bare (100) face of TiN, reaction Y(MeCp)3 → C18H20Y* + H* (by C-H scission, on the surface's metal atoms; Y(MeCp)3 = tris(methylcyclopentadienyl)yttrium) at a full inhibitor layer of aniline (bound by aniline → C6H6N* + ½ H2; 4.5 per nm²), less one molecule per cell,, 1.78 nm² cell, gas at 10 Pa
functional: transition-state theory on optB88-vdW//r2SCAN+rVV10
remark: not checked against measurements; a higher saddle may lie on the way; assumes that the H is carried off; no saddle was found; other bonds change too; the products lie above the transition state; with estimated vibrations
log10 of the net rate per site in s⁻¹ at 150 °C, ignoring competing reactions: -8.9
log10 of the net rate per site in s⁻¹ at 250 °C, ignoring competing reactions: -7.4
log10 of the net rate per site in s⁻¹ at 350 °C, ignoring competing reactions: -6.4

a-HfO2 with a surface OH coverage of 6.7 per nm², reaction O-H* + Si3H8 → O-SiH(SiH3)2* + H2, 1.19 nm² cell, gas at 10 Pa
functional: transition-state theory on r2SCAN+rVV10
remark: this method missed its lab check on sticking probabilities; one patch of a glass that a learned potential made
log10 of the net rate per site in s⁻¹ at 150 °C, ignoring competing reactions: -4.7
log10 of the net rate per site in s⁻¹ at 250 °C, ignoring competing reactions: -4.2
log10 of the net rate per site in s⁻¹ at 350 °C, ignoring competing reactions: -3.8
log10 of the net rate per site in s⁻¹ at 450 °C, ignoring competing reactions: -3.5

W(110), with half a layer of O in threefold hollows (2×1), reaction RuO4 → RuO3* + O*, 1.13 nm² cell, gas at 10 Pa
functional: transition-state theory on optB88-vdW//r2SCAN+rVV10
remark: r2SCAN+rVV10 missed its lab check on sticking probabilities; a bond of the adsorbed molecule is much longer than in the gas; a higher saddle may lie on the way; a lower path may exist; includes a rearrangement of the surface; other bonds change too; the product can fall back, so it assumes a further step that takes 1 s
log10 of the net rate per site in s⁻¹ at 150 °C, ignoring competing reactions: -0.5
log10 of the net rate per site in s⁻¹ at 250 °C, ignoring competing reactions: -0.4
log10 of the net rate per site in s⁻¹ at 350 °C, ignoring competing reactions: -0.3
log10 of the net rate per site in s⁻¹ at 450 °C, ignoring competing reactions: -0.2

Mo(110), with half a layer of O in threefold hollows (2×1), reaction HfCl4 → HfCl3* + Cl* at a full inhibitor layer of aniline (bound by aniline → C6H6N* + ½ H2; 3.9 per nm²), less one molecule per cell,, 1.82 nm² cell, gas at 10 Pa
functional: transition-state theory on optB88-vdW//r2SCAN+rVV10
remark: not checked against measurements; from a constrained structure, not a true saddle; the product can fall back, so it assumes a further step that takes 1 s; the top may be a constrained point on the way into the layer; with estimated vibrations
log10 of the net rate per site in s⁻¹ at 150 °C, ignoring competing reactions: -1.7
log10 of the net rate per site in s⁻¹ at 250 °C, ignoring competing reactions: -3.9
log10 of the net rate per site in s⁻¹ at 350 °C, ignoring competing reactions: -5.5

bare Cu(111), reaction SiH3(NSi2H6) → SiH3* + NSi2H6* at a full inhibitor layer of butanethiol (bound by BuSH → C4H9S* + ½ H2; 6.1 per nm²), less one molecule per cell,, 1.48 nm² cell, gas at 10 Pa
functional: transition-state theory on r2SCAN+rVV10
remark: not checked against measurements; from a constrained structure, not a true saddle; includes a rearrangement of the surface; other bonds change too; the inhibitors move aside, over an unknown barrier; the product can fall back, so it assumes a further step that takes 1 s; with estimated vibrations
log10 of the net rate per site in s⁻¹ at 150 °C, ignoring competing reactions: -26.0
log10 of the net rate per site in s⁻¹ at 250 °C, ignoring competing reactions: -23.9
log10 of the net rate per site in s⁻¹ at 350 °C, ignoring competing reactions: -22.5

dehydrated amorphous SiO2 with 1.4 free OH groups per nm² and strained, exposed Si atoms, reaction Ru(EtCp)2 → RuC14H17* + H* (Ru(EtCp)2 = bis(ethylcyclopentadienyl)ruthenium) at a full inhibitor layer of butanethiol (bound by BuSH → C4H9S* + H*; 0.7 per nm²), 1.45 nm² cell, gas at 10 Pa
functional: transition-state theory on HSE06-D3(BJ)//r2SCAN+rVV10
remark: not checked against measurements; from a constrained structure, not a true saddle; one patch of a glass that a learned potential made; the product can fall back, so it assumes a further step that takes 1 s; the slab has a lower form; with estimated vibrations
log10 of the net rate per site in s⁻¹ at 150 °C, ignoring competing reactions: -16.8
log10 of the net rate per site in s⁻¹ at 250 °C, ignoring competing reactions: -16.2
log10 of the net rate per site in s⁻¹ at 350 °C, ignoring competing reactions: -16.2

bare Ru(0001), reaction Cu(hfac)2 → Cu(hfac)* + hfac* (Cu(hfac)2 = bis(hexafluoroacetylacetonato)copper) at a full inhibitor layer of aniline (bound by aniline → C6H6N* + ½ H2; 1.9 per nm²), less one molecule per cell,, 1.57 nm² cell, gas at 10 Pa
functional: transition-state theory on r2SCAN+rVV10
remark: not checked against measurements; from a constrained structure, not a true saddle; with estimated vibrations
log10 of the net rate per site in s⁻¹ at 150 °C, ignoring competing reactions: 4.1
log10 of the net rate per site in s⁻¹ at 250 °C, ignoring competing reactions: 4.0
log10 of the net rate per site in s⁻¹ at 350 °C, ignoring competing reactions: 3.9

wz-CoO(0001) with 5.7 bridging OH nm⁻², as a model of the native oxide on cobalt, reaction Ru(tmm)(CO)3 → C7H5O3Ru* + H* (by C-H scission; Ru(tmm)(CO)3 = tricarbonyl(trimethylenemethane)ruthenium) at a full inhibitor layer of ethanol (bound by EtOH + OH* → C2H5O* + H2O; 5.7 per nm²), 1.40 nm² cell, gas at 10 Pa
functional: transition-state theory on r2SCAN+rVV10
remark: not checked against measurements; an unconfirmed saddle; the inhibitors move aside, over an unknown barrier; the product can fall back, so it assumes a further step that takes 1 s; with estimated vibrations
log10 of the net rate per site in s⁻¹ at 150 °C, ignoring competing reactions: -43.0
log10 of the net rate per site in s⁻¹ at 250 °C, ignoring competing reactions: -37.4
log10 of the net rate per site in s⁻¹ at 350 °C, ignoring competing reactions: -33.6

amorphous MoO3, OH coverage 4.1 nm⁻² (native MoOx model), reaction O-H* + Ru(cymene)(chd) → O-Ru(chd)(cymene·H)* (Ru(cymene)(chd) = (1,3-cyclohexadiene)(p-cymene)ruthenium), 1.46 nm² cell, gas at 10 Pa
functional: transition-state theory on optB88-vdW//r2SCAN+rVV10
remark: r2SCAN+rVV10 missed its lab check on sticking probabilities; a lower path may exist; a spin crossing wasn't calculated; a structure isn't fully relaxed; its electronic state is in doubt; one patch of a glass that a learned potential made; the product can fall back, so it assumes a further step that takes 1 s; with estimated vibrations
log10 of the net rate per site in s⁻¹ at 150 °C, ignoring competing reactions: -11.7
log10 of the net rate per site in s⁻¹ at 250 °C, ignoring competing reactions: -9.5
log10 of the net rate per site in s⁻¹ at 350 °C, ignoring competing reactions: -8.1
log10 of the net rate per site in s⁻¹ at 450 °C, ignoring competing reactions: -8.2

amorphous Al2O3 with an OH density of 7.2 per nm², holding the product of O-H* + MoO2Br2 → O-MoO2Br* + HBr, reaction MoO2Br* + H2 → MoHOBr(OH)*, 1.11 nm² cell, gas at 10 Pa
functional: transition-state theory on optB88-vdW//r2SCAN+rVV10
remark: not checked against measurements; one patch of a glass that a learned potential made; the product can fall back, so it assumes a further step that takes 1 s; the slab has a lower form; with estimated vibrations
log10 of the net rate per site in s⁻¹ at 150 °C, ignoring competing reactions: -17.9
log10 of the net rate per site in s⁻¹ at 250 °C, ignoring competing reactions: -16.5
log10 of the net rate per site in s⁻¹ at 350 °C, ignoring competing reactions: -15.6
log10 of the net rate per site in s⁻¹ at 450 °C, ignoring competing reactions: -15.1

hydroxylated monoclinic ZrO2(-111), with 4.5 bridging OH per nm², carrying the product of O-H* + MoCp2H2 → O-MoH2(C5H5)* + CpH, reaction MoH2(C5H5)* + H2 → MoH3(C5H5)* + H* (with that H on an atom that held the fragment), 1.33 nm² cell, gas at 10 Pa
functional: transition-state theory on ωB97M-V//r2SCAN+rVV10
remark: not checked against measurements; a higher saddle may lie on the way; an unconfirmed saddle; from a constrained structure, not a true saddle; the product can fall back, so it assumes a further step that takes 1 s
log10 of the net rate per site in s⁻¹ at 150 °C, ignoring competing reactions: -1.9
log10 of the net rate per site in s⁻¹ at 250 °C, ignoring competing reactions: -2.9
log10 of the net rate per site in s⁻¹ at 350 °C, ignoring competing reactions: -4.1
log10 of the net rate per site in s⁻¹ at 450 °C, ignoring competing reactions: -5.0

hydroxylated rutile SnO2(110), with 4.7 terminal OH and 4.7 bridging OH per nm², reaction O-H* + Ru(dmbd)(CO)3 → O-Ru(CO)3(dmbd·H)* (Ru(dmbd)(CO)3 = tricarbonyl(2,3-dimethylbutadiene)ruthenium), 1.29 nm² cell, gas at 10 Pa
functional: transition-state theory on HSE06-D3(BJ)//r2SCAN+rVV10
remark: r2SCAN+rVV10 missed its lab check on sticking probabilities; other bonds change too; sensitive to the slab's thickness; the product can fall back, so it assumes a further step that takes 1 s; the saddle may be that of another motion; with estimated vibrations
log10 of the net rate per site in s⁻¹ at 150 °C, ignoring competing reactions: -11.7
log10 of the net rate per site in s⁻¹ at 250 °C, ignoring competing reactions: -12.3
log10 of the net rate per site in s⁻¹ at 350 °C, ignoring competing reactions: -12.8
log10 of the net rate per site in s⁻¹ at 450 °C, ignoring competing reactions: -13.0

Si(100)-(2×1), with one Cl on each dimer atom, reaction RuO4 → RuO3* + O* (opening one of the surface's Si-Si bonds, with one of its O inserted into a bond of the surface), 1.18 nm² cell, gas at 10 Pa
functional: transition-state theory on optB88-vdW//r2SCAN+rVV10
remark: r2SCAN+rVV10 missed its lab check on sticking probabilities; a higher saddle may lie on the way; a lower, reacted state exists; a structure isn't fully relaxed; other bonds change too; the product isn't quite the equation's
log10 of the net rate per site in s⁻¹ at 150 °C, ignoring competing reactions: 4.3
log10 of the net rate per site in s⁻¹ at 250 °C, ignoring competing reactions: 4.3
log10 of the net rate per site in s⁻¹ at 350 °C, ignoring competing reactions: 4.2
log10 of the net rate per site in s⁻¹ at 450 °C, ignoring competing reactions: 4.2